Calculated properties

r2SCAN+rVV10 predicts that SiH₃Cl adsorbed on Ru(0001) bearing a monolayer H overlayer in fcc hollows (adsorbed as the whole molecule, 0.99 per square nanometre) has a net QTAIM charge of the adsorbate of -0.01 e and a change in work function on adsorption (ΔΦ) of -0.12 eV.
r2SCAN+rVV10 gives C₂H₄ on TiN(111) terminated by a complete O layer in the following N positions, with H on one third of the O (adsorbed as the whole molecule, 1.08 per square nanometre) (remark: an idealized termination) a net QTAIM charge of the adsorbate of 0.03 e and a change in work function on adsorption (ΔΦ) of -0.09 eV.
r2SCAN+rVV10 predicts that SiH2(NHtBu)2 adsorbed on β-Si3N4(0001) with 6.0 OH and 6.0 NH per nm² (adsorbed as the whole molecule, 0.67 per square nanometre) (remark: the surface is metastable, as it has a lower form) has a net QTAIM charge of the adsorbate of 0.10 e and a vacuum-level change caused by the adsorbate of -0.84 eV.
rev-vdW-DF2 gives adsorbed O atom on O-precovered Mo(110), precoverage 9.1 × 10¹⁴ cm⁻² (slab cell with a surface area of 1.75 nm²) a net atoms-in-molecules (AIM) charge of the adsorbate of -1.04 e, a ΔΦ_ads of 0.12 eV and a highest harmonic vibrational frequency of the adsorbate of 498 1/cm.
r2SCAN+rVV10 predicts that Al(iPr)3 adsorbed on α-cristobalite SiO2(101) with 4.9 single silanols per nm² (adsorbed as the whole molecule, 0.61 per square nanometre) has a net QTAIM charge of the adsorbate of 0.04 e and a vacuum-level change caused by the adsorbate of 0.28 eV.
rev-vdW-DF2 gives adsorbed ZnF on Ir(111) a net atoms-in-molecules (AIM) charge of the adsorbate of 0.16 e, a ΔΦ (after minus before adsorption) at one adsorbate per 1.03 nm² of 0.86 eV and a highest harmonic vibrational frequency of the adsorbate of 631 1/cm.
rev-vdW-DF2 predicts that adsorbed Si₂ on Rh(111) (remark: an adsorbate's atoms are at most weakly bonded to each other; some starts fell apart, so it may be short-lived) has a net atoms-in-molecules (AIM) charge of the adsorbate of 1.48 e, a ΔΦ (after minus before adsorption) at one adsorbate per 1.01 nm² of -0.18 eV and a highest harmonic vibrational frequency of the adsorbate of 322 1/cm.
r2SCAN+rVV10 predicts that Si(nPr)Cl3 adsorbed on amorphous Al2O3 with 7.2 OH per nm² (adsorbed as the whole molecule, 0.90 per square nanometre) (remark: one small patch, and a learned potential made the glass; the surface is metastable, as it has a lower form; at best metastable, as a reacted form is lower in r2SCAN+rVV10; a bond of the surface opens) has a net QTAIM charge of the adsorbate of 0.02 e and a vacuum-level change caused by the adsorbate of 0.35 eV.